First-principles data

Task: estimate the r2SCAN result for BiCs3SbBr9 in P3m1 (remark: doubtful: it includes the strain energy of another functional's geometry).
Answer: mixing energy relative to Cs3Bi2Br9 and Cs3Sb2Br9 in the P-3m1 structure -0.187 meV per atom